Computed values

Calculations on Ca5Y3S8 [R-3m] with r²SCAN yield a resistivity times mean free path along worst axis of 23.9 ×10⁻¹⁶ Ω m². With r2SCAN+SOC, we obtain for Cd2(SeO4)(OH)2 [C2/c] a valence spin splitting of 0.00 meV, a valence spin splitting coefficient α of 0.00 eV Å, a conduction spin splitting of 0.00 meV and a conduction spin splitting coefficient α of 0.00 eV Å. With r²SCAN, we obtain for Mg6Au5As [Immm] an interband ε2 (3 eV) of 6.1 and an interband ε2 (5 eV) of 3.6. With r²SCAN, we obtain for Ti3TaC2 [R-3m] a reflectance (450 nm) of 43 %, a reflectance (550 nm) of 48 %, a reflectance (633 nm) of 52 % and a reflectance (650 nm) of 52 %.